Calculated properties

## Na₃BeAlSi₂O₈ (P2₁2₁2)
r2SCAN results
rms displacement at 298 K (Al, a): 0.068 Å
rms displacement at 298 K (Al, b): 0.071 Å
rms displacement at 298 K (Al, c): 0.074 Å
rms displacement at 298 K (Si, a): 0.069 Å
rms displacement at 298 K (Si, b): 0.068 Å
rms displacement at 298 K (Si, c): 0.067 Å

## Sc₂(HPO₃)₃ (P6₃/m)
r2SCAN results
rms displacement at 298 K (O, c): 0.125 Å
rms displacement at 298 K (O, perpendicular to c): 0.153 Å

## BiZn₂VO₆ (P1̄)
r2SCAN results
rms displacement at 298 K (Bi, a): 0.085 Å
rms displacement at 298 K (Bi, b): 0.080 Å
rms displacement at 298 K (Bi, c): 0.088 Å
rms displacement at 298 K (Zn, a): 0.094 Å
rms displacement at 298 K (Zn, b): 0.089 Å
rms displacement at 298 K (Zn, c): 0.106 Å

## Ba₄LaMn₃O₁₂ (R3̄m)
r²SCAN+U results
rms displacement at 298 K (Ba, c): 0.109 Å
rms displacement at 298 K (Ba, perpendicular to c): 0.090 Å
rms displacement at 298 K (La, c): 0.067 Å
rms displacement at 298 K (La, perpendicular to c): 0.077 Å
rms displacement at 298 K (Mn, c): 0.074 Å
rms displacement at 298 K (Mn, perpendicular to c): 0.070 Å

## TiCuSi (Pnma)
r2SCAN results
rms displacement at 298 K (Ti, a): 0.064 Å
rms displacement at 298 K (Ti, b): 0.068 Å
rms displacement at 298 K (Ti, c): 0.068 Å
rms displacement at 298 K (Cu, a): 0.081 Å
rms displacement at 298 K (Cu, b): 0.074 Å
rms displacement at 298 K (Cu, c): 0.069 Å

## Ba₅Dy₈Zn₄O₂₁ (I4/m)
r2SCAN results
rms displacement at 298 K (Ba, c): 0.081 Å
rms displacement at 298 K (Ba, perpendicular to c): 0.085 Å
rms displacement at 298 K (Dy, c): 0.063 Å
rms displacement at 298 K (Dy, perpendicular to c): 0.062 Å
rms displacement at 298 K (Zn, c): 0.074 Å
rms displacement at 298 K (Zn, perpendicular to c): 0.073 Å

## La₂YAgS₅ (Cmc2₁)
r2SCAN results
rms displacement at 298 K (Y, a): 0.090 Å
rms displacement at 298 K (Y, b): 0.086 Å
rms displacement at 298 K (Y, c): 0.085 Å
rms displacement at 298 K (S, a): 0.109 Å
rms displacement at 298 K (S, b): 0.090 Å
rms displacement at 298 K (S, c): 0.097 Å

## Cu2MnSiSe4 (Pmn21)
r2SCAN results
rms displacement at 298 K (Cu, a): 0.134 Å
rms displacement at 298 K (Cu, b): 0.140 Å
rms displacement at 298 K (Cu, c): 0.128 Å
rms displacement at 298 K (Mn, a): 0.121 Å
rms displacement at 298 K (Mn, b): 0.129 Å
rms displacement at 298 K (Mn, c): 0.121 Å

## (VO)₂F₄·3H₂O (C2/c)
r²SCAN+U+rVV10 results
rms displacement at 298 K (H, a): 0.182 Å
rms displacement at 298 K (H, b): 0.171 Å
rms displacement at 298 K (H, c): 0.180 Å
rms displacement at 298 K (F, a): 0.127 Å
rms displacement at 298 K (F, b): 0.111 Å
rms displacement at 298 K (F, c): 0.114 Å

## Ba3MgRhO6 (R-3c)
r2SCAN results
rms displacement at 298 K (Ba, c): 0.081 Å
rms displacement at 298 K (Ba, perpendicular to c): 0.079 Å
rms displacement at 298 K (Mg, c): 0.077 Å
rms displacement at 298 K (Mg, perpendicular to c): 0.087 Å
rms displacement at 298 K (Rh, c): 0.058 Å
rms displacement at 298 K (Rh, perpendicular to c): 0.062 Å

## MgPtF₆ (R3̄)
r2SCAN results
rms displacement at 298 K (Mg, c): 0.087 Å
rms displacement at 298 K (Mg, perpendicular to c): 0.092 Å
rms displacement at 298 K (Pt, c): 0.074 Å
rms displacement at 298 K (Pt, perpendicular to c): 0.079 Å
rms displacement at 298 K (F, c): 0.114 Å
rms displacement at 298 K (F, perpendicular to c): 0.109 Å

## Ag2HgGeTe3S (Cm)
r²SCAN+rVV10 results
rms displacement at 298 K (Ge, a): 0.134 Å
rms displacement at 298 K (Ge, b): 0.120 Å
rms displacement at 298 K (Ge, c): 0.125 Å
rms displacement at 298 K (Te, a): 0.158 Å
rms displacement at 298 K (Te, b): 0.147 Å
rms displacement at 298 K (Te, c): 0.146 Å

## BaCuMgF₇ (P2₁/c)
r2SCAN results
rms displacement at 298 K (Mg, a): 0.088 Å
rms displacement at 298 K (Mg, b): 0.085 Å
rms displacement at 298 K (Mg, c): 0.083 Å
rms displacement at 298 K (F, a): 0.106 Å
rms displacement at 298 K (F, b): 0.102 Å
rms displacement at 298 K (F, c): 0.103 Å

## ScCuGe (P-62m)
r2SCAN results
rms displacement at 298 K (Sc, c): 0.073 Å
rms displacement at 298 K (Sc, perpendicular to c): 0.076 Å
rms displacement at 298 K (Cu, c): 0.096 Å
rms displacement at 298 K (Cu, perpendicular to c): 0.084 Å
rms displacement at 298 K (Ge, c): 0.067 Å
rms displacement at 298 K (Ge, perpendicular to c): 0.074 Å

## Ag₂BiAlS₄ (Pmn2₁)
r2SCAN results
rms displacement at 298 K (Ag, a): 0.184 Å
rms displacement at 298 K (Ag, b): 0.192 Å
rms displacement at 298 K (Ag, c): 0.185 Å
rms displacement at 298 K (Bi, a): 0.116 Å
rms displacement at 298 K (Bi, b): 0.158 Å
rms displacement at 298 K (Bi, c): 0.162 Å

## MgFe₆Ge₆ (P6/mmm)
r2SCAN results
rms displacement at 298 K (Mg, c): 0.106 Å
rms displacement at 298 K (Mg, perpendicular to c): 0.114 Å
rms displacement at 298 K (Fe, c): 0.066 Å
rms displacement at 298 K (Fe, perpendicular to c): 0.068 Å
rms displacement at 298 K (Ge, c): 0.066 Å
rms displacement at 298 K (Ge, perpendicular to c): 0.081 Å